Formula, Symmetry, Case, Theory, Remark, ΔE relative to the P-6m2 ordered structure (30% unlike pairs) [meV atom⁻¹]
Ga2TeSe, P-6m2, P-6m2 atomic arrangement with 5% mixed pairs, PBE+D3(BJ), -, -0.360
NbSeTe, P-6m2, P-6m2 order with 5% unlike pairs, LDA, doubtful: it includes the strain energy of another functional's geometry, -0.291
TaPI, P3m1, -, PET-MAD-S 1.6 (machine-learned potential), doubtful: it includes the strain energy of another functional's geometry, -197.6
MoSSe, P-6m2, P-6m2 atomic arrangement with 5% mixed pairs, LAK, doubtful: it includes the strain energy of another functional's geometry, -0.962
ScTaSbP, P-6m2, P-6m2 atomic arrangement with 35% mixed pairs, RPBE, doubtful: it includes the strain energy of another functional's geometry, -16.13